Computed values

tetragonal Cd2SnSiAs4 (I-4, no. 82) / HSE06 hybrid DFT / calculated minimum direct band gap: 0.92 eV
α-Ga2O3 (R-3c) / HSE06 hybrid DFT / calculated minimum direct band gap: 4.80 eV / calculated band gap including spin-orbit coupling: 4.55 eV [lab value: smallest direct gap 5.32 eV (corundum), band gap 5.1 eV (α, corundum)]
orthorhombic Zn2BeO3 (Imm2, no. 44) / HSE06 hybrid DFT / calculated minimum direct band gap: 3.56 eV
tetragonal MgBeSe2 (I-42d, no. 122) / HSE06 hybrid DFT / calculated minimum direct band gap: 3.65 eV